A pair made of sulfur at the oxygen position and scandium at the hafnium position in monoclinic HfO2 in P2_1/c, No. 14 (charge 0, spin 1/2, on the O site with 3 Hf at a mean 2.08 Å, about C1 symmetry, nucleus: O with 4 Hf at 2.15 to 2.26 Å, 2.84 Å from the atom with the most spin) was studied in HSE06 (remark: this charge is never the stable one), where its p-projected spin magnetization within the atom's PAW sphere equals 0.034 electrons.
Within LAK on r2SCAN geometries, an O atom (bonded to 3 Ga; 2.43 Å from the defect) at interstitial H (charge +1; as a hydroxyl; nearest metals Ga at 2.4 Å, Ga at 2.4 Å, Ga at 2.5 Å, Ga at 2.5 Å and Ga at 2.6 Å) in amorphous form of Ga2O3 (remark: such values missed their lab check; a learned potential made the glass) is found to have a ¹⁷O NMR quadrupolar coupling parameter C_Q of 5.60 MHz.